{"formula": "C16H23N3O6", "sg": "P1, No. 1", "xc": "r²SCAN+rVV10", "shear modulus [GPa]": 5.5, "Young's modulus [GPa]": 14.7, "Poisson ratio": 0.32, "density [g/cm³]": 1.46, "hydrostatic bulk modulus [GPa]": 13.2, "universal anisotropy index": 1.7}
{"formula": "ZnCs6F8", "sg": "R-3, No. 148", "xc": "r²SCAN with spin–orbit coupling", "valence spin splitting [meV]": 0.00, "valence spin splitting coefficient α [eV Å]": 0.00, "conduction spin splitting [meV]": 0.00, "conduction spin splitting coefficient α [eV Å]": 0.00}
{"formula": "NbBaTl2Br8", "sg": "P2/m, No. 10", "xc": "r²SCAN+rVV10", "energy above hull [meV/atom]": 93, "cohesive energy [eV/atom]": 3.45, "density [g/cm³]": 5.00, "formation energy with spin-orbit coupling [eV/atom]": -1.295}
{"formula": "UY2K2Te6", "sg": "C2/m, No. 12", "xc": "r²SCAN+rVV10", "formation energy [eV per atom]": -1.45}
{"formula": "NbSc", "sg": "P2_1/m, No. 11", "xc": "r²SCAN", "formation energy [eV per atom]": 0.10}
{"formula": "CoLa2Si", "sg": "P2_1/m, No. 11", "xc": "r²SCAN", "electrons per atom (filled shells, La 5d)": 2.2, "band centre from the Fermi level (filled shells, La 5d) [eV]": -1.78, "electrons per atom (filled shells, La 4f)": 0.2, "band centre from the Fermi level (filled shells, La 4f) [eV]": -1.34, "electrons per atom (filled shells, Co 3d)": 7.9, "band centre from the Fermi level (filled shells, Co 3d) [eV]": -1.63}
{"formula": "Sn2VTa5", "sg": "P-4m2, No. 115", "xc": "r²SCAN", "largest spin moment within a sphere [μB]": 1.32}
{"formula": "Al2ScY", "sg": "P4/mmm, No. 123", "xc": "r²SCAN", "mean interband ε2 from 800 to 2500 nm": 21}
{"formula": "Bi4Ti7", "sg": "C2/m, No. 12", "xc": "r²SCAN", "magnetic moment [μB per atom]": 0.00}
{"formula": "FeCoSi2", "sg": "Cm", "xc": "r²SCAN", "mean Bader basin volume (Fe) [Å³]": 10.9, "mean Bader basin volume (Co) [Å³]": 11.1, "mean Bader basin volume (Si) [Å³]": 10.2}
{"formula": "ReAg3Br6Cl2", "sg": "C2/m, No. 12", "xc": "r²SCAN+rVV10", "field gradient Vzz (Re) [×10²¹ V/m²]": 2.92, "field gradient's asymmetry (Re)": 0.89, "quadrupole coupling size (Re) [MHz]": 137, "highest NQR line (Re) [MHz]": 36.8, "field gradient Vzz (Cl) [×10²¹ V/m²]": -13.5, "field gradient's asymmetry (Cl)": 0.58}
{"formula": "Ag3CaF6", "sg": "Cmmm, No. 65", "xc": "r²SCAN", "hole mass (along b) [m_e]": 12, "hole mass (along a) [m_e]": 13, "hole mass (along c) [m_e]": 16}